Compound, Space group, System, Functional, Remark, Rigid ΔW_sep per Rh atom (doped minus pure crystal) [eV], "Critical stress σc for rigid cleavage, estimated at the r²SCAN peak-stress opening [GPa]", "Relative shift of the maximum traction from the pure-crystal value, estimated at the opening of maximum traction in r2SCAN [%]"
cubic copper, Fm-3m, "cleavage along a (100) plane doped with Rh at Cu sites, Γ_Rh = 3.92 nm⁻² (1 per 4 primitive 2D cells), cell charge q = 0, cleaved between atomic planes spaced by 1.79 Å", r²SCAN+rVV10 on r²SCAN geometries, not checked against measurements, 0.41, 27.3, 8.0